NaIn₂I₃ in #71 | r2SCAN | static relative permittivity: 20.4
Hf3SnO8 in I-42m | r2SCAN | Γ-point frequency of the computational cell's topmost phonon branch: 727.6 cm⁻¹
LiAgIn₂Se₄ in #82 | MACE-MPA-0+D3(BJ) (machine-learned potential) | bulk elastic modulus: 42 GPa
ScAuO₂ in #166 | PBEsol | lowest zone-centre optic mode frequency (negative when imaginary): 110.2 cm⁻¹ | average ε∞: 7.627 | direction-averaged n(0): 2.762
AuAlSe₂ in #122 | MACE-MPA-0 (machine-learned potential) | lowest zone-centre optic mode frequency (negative when imaginary): -27.73 cm⁻¹
ordered Si₀.₃₇₅Ge₀.₆₂₅ in #25 | SevenNet-l3i5 (machine-learned potential) (remark: without LO-TO splitting) | highest optical phonon frequency at Γ: 454 cm⁻¹
RuRh in #59, constrained to the RuPt lattice | r²SCAN+SOC | electronic density of states near the Fermi level (within about 0.2 eV): 1.110 states/eV per atom | Fermi velocity averaged over the Fermi surface: 4.543 10⁵ m/s
LuMn2O6 in P-31m | r2SCAN (remark: without LO-TO splitting) | highest optical phonon frequency at Γ: 701 cm⁻¹